Computed values

Within r²SCAN, Sr4BaS5 (I4/m) is found to have a formation energy of -2.45 eV/atom.
Within MACE-MPA-0 (machine-learned potential), Fe2RuOsP4 (Pm) is found to have a formation energy of -0.49 eV/atom.
Within r2SCAN+rVV10+SOC, Cd3HfRh8 (P3m1) is found to have a formation energy of -0.23 eV/atom.
Mn2Ni3Ge (P63/mmc) was studied in r²SCAN, where its formation energy equals -0.32 eV/atom.
Zn4BeS3Se2 (I-4m2) was studied in r²SCAN, where its formation energy equals -0.94 eV/atom.
K2LaYO4 (P2/m) was studied in DFT-LDA (remark: doubtful: it includes the strain energy of another functional's geometry), where its formation energy equals -3.00 eV/atom.
Within DFT-LDA, Pb3ZnO4 (Amm2) (remark: doubtful: it includes the strain energy of another functional's geometry) is found to have a formation energy of -1.10 eV/atom.
YNaKCsCl6 (F-43m) was studied in GGA-PBEsol, where its formation energy equals -2.17 eV/atom.